According to r2SCAN+rVV10, NaHAt in #2 has a calculated energy band gap of 3.79 eV.